When Ca5Ga2As (I4/mcm, No. 140) is calculated with DFT (r2SCAN), the EFG V_zz (Ga) is -4.71 ×10²¹ V/m², the electric field gradient asymmetry η at the gallium nucleus is 0.43, the absolute value of eQV_zz/h at the gallium nucleus is 19.5 MHz, the highest-frequency Ga NQR line is 10.0 MHz, the EFG V_zz (As) is 0.85 ×10²¹ V/m² and the electric field gradient asymmetry η at the arsenic nucleus is 0.92.
When a PtSeTe/PdSe2 heterobilayer is calculated with r²SCAN+rVV10, the interface dipole barrier is -0.164 eV.
We ran DFT (r2SCAN) on La2Pt4Zn3Ge (P-4m2) and found that its electric field gradient asymmetry η at the lanthanum nucleus is 0.23.
We ran r²SCAN+U on EuICl (Pnma) and found that its Curie–Weiss temperature is 2.8 K.
We ran r²SCAN + SOC on YCrOTe2 (C2/m, No. 12) and found that its magnetocrystalline anisotropy coefficient is 0.60 MJ/m³, its magneto-crystalline anisotropy energy E_MCA is 0.40 meV per magnetic atom, its anisotropy field is 4.5 T, its hardness parameter κ is 2.59 and its theoretical (BH)_max is 22 kJ/m³.
When FeGa4Al (I4/mcm) is calculated with r²SCAN + SOC, the local orbital moment on Fe for spin quantisation along the a axis is 0.050 μ_B.
We ran DFT (r2SCAN) on HfZrMoPt (P4mm) and found that its EFG V_zz (Pt) is -29.0 ×10²¹ V/m² and its electric field gradient asymmetry η at the platinum nucleus is 0.00.
When LaMg15 (P-6m2, No. 187) is calculated with DFT (r2SCAN), the A_U is 4.3.
When KCu6Cl12 (R-3, No. 148) is calculated with DFT (r2SCAN), the Curie transition temperature is 60 K, the mean-field estimate of the ordering temperature is 88 K and the Curie–Weiss temperature is 88 K.
We ran DFT (r2SCAN) on Na2Li2IrO4 (C2/m, No. 12) and found that its modulus of the Ir atomic spin moment with SO coupling is 0.30 μ_B and its total spin moment (SOC included) is 0.61 μB per formula unit.
We ran r²SCAN with HSE06 band edges on a fluorine-for-oxygen substitution (F(O)) in ferroelectric LiNbO3 (R3c, No. 161) (remark: further charges may be stable) and found that its (+1/0) CTL below the CBM is 0.65 eV.
We ran DFT (r2SCAN) on BaPb2HgF8 (Pmmm, No. 47) and found that its EFG V_zz (Hg) is 8.21 ×10²¹ V/m², its electric field gradient asymmetry η at the mercury nucleus is 0.31, its absolute value of eQV_zz/h at the mercury nucleus is 76.9 MHz and its highest-frequency Hg NQR line is 39.1 MHz.
When K3HgPb4 (Pmmn, No. 59) is calculated with DFT (r2SCAN), the EFG V_zz (Hg) is -30.7 ×10²¹ V/m², the electric field gradient asymmetry η at the mercury nucleus is 0.43, the absolute value of eQV_zz/h at the mercury nucleus is 287 MHz and the highest-frequency Hg NQR line is 148 MHz.
When Y2AuZn7 (P-4m2, No. 115) is calculated with DFT (r2SCAN), the EFG V_zz (Au) is -14.3 ×10²¹ V/m², the electric field gradient asymmetry η at the gold nucleus is 0.00, the absolute value of eQV_zz/h at the gold nucleus is 189 MHz and the highest-frequency Au NQR line is 94.6 MHz.
When a manganese-for-hafnium substitution (Mn(Hf)) in Hf3SiO8 (I-42m, No. 121) (4d site at (0, 0.5, 0.25)) is calculated with r²SCAN with HSE06 band edges, the zero-phonon line for hole capture in charge state -2 is 3.31 eV, the Franck–Condon relaxation energy on hole trapping by the -2 charge state is 1.36 eV, the average phonon energy ⟨ħω⟩ for hole trapping at a defect of charge -2 is 57 meV, the classical energy barrier for hole capture by multiphonon emission at charge -2 is 0.70 eV, the PL peak position for radiative hole capture by the -2 charge state is 1.95 eV and the photoluminescence linewidth at 300 K for recombination of a valence-band hole with the defect in charge state -2 is 0.73 eV.
When a sodium-for-hafnium substitution (Na(Hf)) in HfO2 (Pca21, No. 29) (growth conditions giving the lowest defect formation energy) is calculated with r²SCAN with HSE06 band edges (remark: further charges may be stable), the charge-state -1 formation energy (E_F at the VB maximum) is 6.10 eV, the charge-state -2 formation energy (E_F at the VB maximum) is 7.36 eV and the charge-state -3 formation energy (E_F at the VB maximum) is 8.85 eV.
We ran r²SCAN + SOC on p-type carriers in SrS2O7 (P-1, No. 2) (remark: The holes are so heavy that they may hop rather than move in bands, which the calculation assumes) and found that its highest power factor normalised by the relaxation time at 600 K is 3.3 ×10¹⁰ W/(m K² s) and its highest power factor normalised by the relaxation time at 900 K is 2.8 ×10¹⁰ W/(m K² s).
We ran r²SCAN+rVV10 with HSE06 band edges on Co(0001) on AlPO4(10−12) (berlinite structure) and found that its electron injection barrier is 3.22 eV.
When WIrZn (P4/nmm, No. 129) is calculated with DFT (r2SCAN), the EFG V_zz (Ir) is 7.50 ×10²¹ V/m², the electric field gradient asymmetry η at the iridium nucleus is 0.00, the absolute value of eQV_zz/h at the iridium nucleus is 148 MHz and the highest-frequency Ir NQR line is 74.0 MHz.
We ran r²SCAN + SOC on K2MnI2Cl2 (C2/m, No. 12) and found that its orbital magnetic moment of manganese with spins along [1 −0.01 0.54] is 0.020 μ_B and its orbital magnetic moment of manganese with spins along [0.14 0.03 1] is 0.010 μ_B.
We ran DFT (r2SCAN) on CoPd2Te4 (C2/m, No. 12) and found that its elastic constant C46 is 2.4 GPa.
We ran DFT (r2SCAN) on KHg2RhF8 (P2/m, No. 10) and found that its absolute value of eQV_zz/h at the mercury nucleus is 137 MHz and its highest-frequency Hg NQR line is 78.7 MHz.
When PuAuBi2 (P4/nmm, No. 129) is calculated with r²SCAN+rVV10, the EFG V_zz (Au) is -6.66 ×10²¹ V/m², the electric field gradient asymmetry η at the gold nucleus is 0.00, the absolute value of eQV_zz/h at the gold nucleus is 88.1 MHz and the highest-frequency Au NQR line is 44.0 MHz.
We ran DD-RSH-CAM on a selenium vacancy (V(Se)) in TlPt2Se3 (P-3m1, No. 164) and found that its (0/−1) CTL above the VBM is 0.65 eV, its (0/−1) CTL below the CBM is 0.27 eV, its (−1/−2) CTL above the VBM is 0.86 eV and its (−1/−2) CTL below the CBM is 0.06 eV.